Simulation summary

| Compound | Space group | System | Theory | Remark | Result |
|---|---|---|---|---|---|
| dissociation step *Rh(C₂H₅)(PF₃)₂ → *Rh(PF₃)₂ + *C₂H₅ on the (110) facet of RhAl terminated by both Al and Rh | - | - | harmonic transition-state theory on r2SCAN+rVV10//rev-vdW-DF2 | the same calculation in rev-vdW-DF2 missed its lab check on barriers | decadic logarithm of the forward rate coefficient in s⁻¹ at 200 °C 9.9; decadic logarithm of the forward rate coefficient in s⁻¹ at 300 °C 10.4; decadic logarithm of the forward rate coefficient in s⁻¹ at 400 °C 10.8; log10 of the reverse reaction rate per site in s⁻¹ at unit coverages and 300 °C 6.6 |
| TaN | P-6m2, No. 187 | Cu dissolved, chemical potentials bounded by the elemental phases or spontaneous vacancy formation, competing compounds not considered | DFT (r2SCAN) | this method missed its lab check; may not be converged with the cell's size; this route is in doubt | activation energy for N-vacancy-mediated diffusion at equilibrium under Ta-rich conditions, referenced to the most stable site 7.25 eV; equilibrium activation energy for diffusion by the N vacancy mechanism, relative to its most stable site (N-rich limit) 15.21 eV |
| Ru | P63/mmc | jump of one solute Pd atom into a neighboring Ru vacancy, 2.7 Å jump with fractional vector 1, 1, 0 | PBEsol + a wind-force scattering model | the same calculation in r2SCAN missed its lab check; its sign is often wrong in transition metals | electromigration wind-force coefficient K, Z*_wind × ρ, with j parallel to the jump vector (negative = force in the direction of electron flow) -34 micro-ohm cm |
| rutile TiO2 with 2 Ga for Ti and 1 O vacancy in 8 formula units | - | lowest arrangement found, (001) film at -2% biaxial strain, space group P1, the ideal rutile cell's axes a ≤ b | DFT-PBEsol | not checked against measurements; functionals disagree on whether it's polar; undoped rutile TiO2 comes out much too soft; includes local shifts around the defects | mean Ti polar displacement along the a axis 0.075 Å; mean Ti polar displacement along the b axis 0.053 Å; average c-axis polar displacement of titanium atoms 0.071 Å |
| D019 MoRh₃ | - | - | r2SCAN with spin–orbit coupling | not checked against measurements | ballistic-limit conductance per cross-sectional area, current crossing the (0001) plane 0.847 ×10¹⁵ S/m²; ballistic-limit conductance per cross-sectional area, current crossing the (10-10) plane 0.740 ×10¹⁵ S/m²; ballistic-limit conductance per cross-sectional area, current crossing the (11-20) plane 0.745 ×10¹⁵ S/m²; ballistic-limit conductance per cross-sectional area, current crossing the (10-11) plane 0.870 ×10¹⁵ S/m²; orientation-averaged ballistic conductance per unit area 0.823 ×10¹⁵ S/m² |
| rutile-structured TiO₂ with Ti-site Zr substitution (1 in 8 f.u.) | - | (110) film at -2% biaxial strain, space group Imm2, the ideal rutile cell's axes a ≤ b, single domain at 0 K and fixed strain | DFT-PBEsol | the same calculation in r2SCAN+rVV10 missed its lab check; for one orientation of the dopants; undoped rutile TiO2 comes out much too soft | average static permittivity ⟨ε_s⟩ 121; out-of-plane static κ 136; static dielectric constant ε_0 in the a direction 121; static ε_r along b 121; zero-frequency relative permittivity for E ∥ c 121 |
| P at the Σ5 (210)[001] symmetric tilt grain boundary in fcc Cu | - | 1.17 solute atoms per nm² | DFT (r2SCAN) | this method missed its lab check | segregation energy at the most favorable segregation site, referenced to the lowest-energy bulk Cu site (negative means segregation is favorable) -0.90 eV |
| bare Ru(0001) surface versus a methylated amorphous SiO₂ surface used to model SiOCH, with 2.8 Si-CH₃ and 1.4 OH per nm² | - | initial uptake of bis(2,4-dimethylpentadienyl)ruthenium after the inhibitor aniline (100 Pa; a layer with a one-molecule gap in each cell wherever it stays), precursor supplied at 10 Pa | transition-state theory on rev-vdW-DF2//r2SCAN+rVV10 (no better than guessing on published processes) | this method missed its lab check on sticking probabilities; first steps on ideal surfaces, not a film's selectivity; one patch of a glass that a learned potential made; the slab may have a lower form; this approach missed its lab check on selectivity; uptake on Ru(0001) may be too high; uptake on SiOCH is rough | orders of magnitude by which uptake on Ru(0001) is faster than on SiOCH at 150 °C 11.5; orders of magnitude by which uptake on Ru(0001) is faster than on SiOCH at 250 °C 10.2; orders of magnitude by which uptake on Ru(0001) is faster than on SiOCH at 350 °C 9.3 |
| gaseous ScMe | - | name: methylscandium | ωB97M-V//ωB97X-D3(BJ) | not checked against measurements; spin-contaminated | AIE 6.12 eV; EA_v 0.43 eV; adiabatic electron affinity EA_ad 0.56 eV; vertical photodetachment energy of the anion 0.66 eV |
| amorphous In-Ga-Zn oxide (In:Ga:Zn = 1:2:1) | - | Ga atom (with a share of the trapped electrons; neighbours O at 1.89, 1.91 and 2.00 Å; nearest metal In at 2.76 Å; 1.65 Å from the defect) at an O vacancy (charge 0; the missing O was bonded to 1 In, 2 Ga and 1 Zn; nearest metals Ga at 1.6 Å, In at 1.7 Å, Ga at 2.5 Å, Zn at 2.6 Å and In at 3.8 Å) | LAK on r2SCAN geometries | such values missed their lab check; a learned potential made the glass; the sign means little, as η is near 1 | quadrupole interaction constant C_Q of the ⁷¹Ga nucleus -23.0 MHz; η_Q 0.91 |
| the aqueous cleavage of the Si-O bond of Si(OH)2-O in the ring Si(OH)2O(SiH2O)3 (a cluster model of SiO2) by H3PO4 | - | 3 further explicit waters, etchant at 1 mol/L, associative path | ωB97M-V/C-PCM//B3LYP-D4 | this method missed its lab check | complexation free energy at 25 °C (reactant complex minus separated reactants) 29.4 kJ/mol; G(TS1) − G(separated reactants) for Si–O formation at 25 °C 50.6 kJ/mol; ΔG of the first intermediate (adduct) vs. separated reactants at 25 °C 43.5 kJ/mol; G_rel of the 2nd TS (H transfer, 25 °C, reference: reactants at infinite separation) 77.1 kJ/mol; Gibbs free energy change from the separated reactants to the second intermediate, an adduct, at 25 °C 63.6 kJ/mol; Gibbs free energy of the product complex relative to the separated reactants at 25 °C 27.6 kJ/mol |
| 5-layer stack of MoS2 in AbA CaC AbA BaB AcA stacking | - | bottom-up stacking notation, uppercase anions | optB86b-vdW | not checked against measurements | difference in mean electrostatic potential at the atomic sites (layer 2 minus layer 1, counted from the bottom) 65.4 mV; difference in mean electrostatic potential at the atomic sites (layer 3 minus layer 2, counted from the bottom) -58.2 mV; difference in mean electrostatic potential at the atomic sites (layer 4 minus layer 3, counted from the bottom) -1.4 mV; difference in mean electrostatic potential at the atomic sites (layer 5 minus layer 4, counted from the bottom) -65.2 mV |
| InGaZnO₄ with an amorphous structure | - | Zn atom (bonded to 5 O; 3.65 Å from the defect) at interstitial H (charge +1; as a hydroxyl; nearest metals Ga at 2.4 Å, In at 2.6 Å, Ga at 2.8 Å, Ga at 2.9 Å and Zn at 3.0 Å) | HSE06 on r2SCAN geometries | such values missed their lab check; a learned potential made the glass; includes a lasting rearrangement of the glass | QCC C_Q for Zn-67 -21.0 MHz |
| WO₂(OH)₂(H₂O)₂ + C₆H₆O₂ = WO(C₆H₄O₂)(OH)₂(H₂O) + 2 H₂O (aqueous) | - | ligand, in any protonation state: catecholate | LC-ωPBE-D3(BJ)/SMD//B3LYP-D4 with no outer waters | not checked against measurements, and ωB97M-V/SMD's mean absolute error on binding constants is 8.1 log units | logarithmic equilibrium constant log K at 25 °C 4.2 |
| NiAs-type LaI | - | r2SCAN-optimized geometry | PBEsol + Boltzmann transport with a constant relaxation time | the same calculation in r2SCAN missed its lab check on Hall coefficients for a constant mean free path; the structure isn't fully relaxed; without dispersion, so weakly bound layers or chains may lie too far apart; so anisotropic that a polycrystal's value can lie far from the mean | normal Hall coefficient at 295 K (low field along a, negative for n-type conduction) -10.7 ×10⁻¹⁰ m³/C; ordinary Hall coefficient R_0 in the low-field limit (T = 295 K, H ∥ c, negative for electrons) -15.4 ×10⁻¹⁰ m³/C; ordinary Hall coefficient R_0 in the weak-field limit at 295 K, averaged over directions (negative for electron-like carriers) -12.3 ×10⁻¹⁰ m³/C |
| bare β-Si₃N₄ (0001) surface | - | surface Si atom (bonded to 3 N, and to Cl of the adsorbate; 0.3 Å below the adsorbate-free surface's top heavy atom; one of 3 alike) beside the adsorbed product of the step HfCl4 → HfCl3* + Cl*, adsorbed at an areal density of 0.67/nm² | PBEsol ΔSCF on r2SCAN+rVV10 geometries | its lab check passed, but had no case like this; the surface is metastable, as it has a lower form; the product may have lower forms | Si 2p3/2 XPS binding energy referred to the vacuum level of the surface before adsorption and calibrated to a single measured peak 107.92 eV; Si 2p3/2 CLS relative to the substrate component 1.20 eV |